Simulation summary

[r²SCAN+U] Ba2MnO7Si2(010) surface [#15], outermost layer 2 Ba, subsurface 2 O: on-site magnetic moment μ of the outermost Mn atoms = 4.05 μ_B
[hybrid DFT (HSE06)] Ag2CdGeSe3Te(110) surface [#8], outermost layer half a layer of Se, subsurface Ag and Se, from the bulk band edges: E_vac − E_CBM = 5.38 eV
[r²SCAN with HSE06 band edges] Be2GeP4Si [#82], aluminum incorporated on the germanium sublattice (Al_Ge), in the growth regime where the defect forms most readily: E_form at the VBM (q = 0) = 1.05 eV, E_form at the VBM (q = -1) = 1.11 eV
[hybrid DFT (HSE06)] Hf2Mg3N6Zr(111) surface [#12], outermost layer MgHfN2, subsurface MgZrN2, from the bulk band edges: E_vac − E_CBM = 2.72 eV
[DFT (r2SCAN)] cubic Y2O3 [Ia-3], Si on Y's site next to a vacancy of Y (remark: Si_Y–v_Y(+2) can rearrange into a lower defect; the host may rearrange around Si_Y–v_Y(+2); a lower state of Si_Y–v_Y(+2) may be missing; the host may rearrange around v_Y(+1)): E_bind for (Si_Y–v_Y)[2+] formed from Si_Y[1+] + v_Y[1+] (> 0 is attractive) = 0.55 eV
[DFT (r2SCAN)] BaGa4O7(10-11) surface [#176], outermost layer half a layer of O, subsurface Ba (out of BaO2), 2 O (out of BaO2), Ga, Ga, O, half a layer of O and Ga: theoretical forbidden gap width at the crystal surface = 2.31 eV
[DD-RSH-CAM] Ruddlesden-Popper Ba2O4Sn, missing oxygen atom (v_O), site multiplicity 4, Wyckoff letter e, coordinates 0 0 0.16 (remark: further charges may be stable): transition level ε(1+/2+) measured from the VBM = 3.49 eV, transition level ε(1+/2+) measured down from the CBM = 2.24 eV, transition level ε(0/1+) measured from the VBM = 3.76 eV, transition level ε(0/1+) measured down from the CBM = 1.97 eV
[r²SCAN+rVV10 with HSE06 band edges] Ge2Sb2Se5 [P-3m1], Sb vacancy (remark: Its formation energy is below zero at every Fermi level, so either the crystal takes up this defect in bulk, or a competing phase that would limit it isn't listed): transition level ε(1-/0) measured from the VBM = 0.00 eV, transition level ε(1-/0) measured down from the CBM = 0.46 eV, transition level ε(2-/1-) measured from the VBM = 0.00 eV, transition level ε(2-/1-) measured down from the CBM = 0.46 eV, transition level ε(3-/2-) measured from the VBM = 0.01 eV, transition level ε(3-/2-) measured down from the CBM = 0.45 eV